r²SCAN predicts that a F_{i} center in ZnTi4N3 (P63/mmc) has an E_b of one added F atom of 3.60 eV, a partial atomic volume of a single added F atom of 3.6 Å^3 and a total magnetic moment of the cell with one extra F atom relative to the pristine cell of 0.00 Bohr magnetons.
r²SCAN predicts that a F_{i} center in Ba2Pd9Sb3 (C2/c) has an E_b of one added F atom of 3.22 eV, a partial atomic volume of a single added F atom of 10.9 Å^3 and a total magnetic moment of the cell with one extra F atom relative to the pristine cell of 0.00 Bohr magnetons.
r²SCAN predicts that a F_{i} center in HfPd6Sn (P4/mmm) has an E_b of one added F atom of 0.37 eV, a partial atomic volume of a single added F atom of 15.8 Å^3 and a total magnetic moment of the cell with one extra F atom relative to the pristine cell of 0.00 Bohr magnetons.
r²SCAN predicts that interstitial F in Sr4Zr4O11 (Pm) (remark: may include the filling of a band, for that concentration alone, with the framework broken) has an E_b of one added F atom of 6.01 eV.
r²SCAN gives interstitial F in Pt5In (Cmmm) an E_b of one added F atom of -1.09 eV, a partial atomic volume of a single added F atom of 15.3 Å^3 and a total magnetic moment of the cell with one extra F atom relative to the pristine cell of 0.00 Bohr magnetons.
r²SCAN predicts that a F_{i} center in Hf2B3 (Cmcm) has an E_b of one added F atom of 2.24 eV, a partial atomic volume of a single added F atom of 9.5 Å^3 and a total magnetic moment of the cell with one extra F atom relative to the pristine cell of 0.00 Bohr magnetons.
r²SCAN gives a F_{i} center in NbSiO4 (I41/amd) (remark: may include the filling of a band) an E_b of one added F atom of 1.70 eV.
r²SCAN+rVV10 gives interstitial F in Ag2BeSnTe4 (I-42m) an E_b of one added F atom of 3.38 eV, a partial atomic volume of a single added F atom of 6.9 Å^3 and a total magnetic moment of the cell with one extra F atom relative to the pristine cell of 0.00 Bohr magnetons.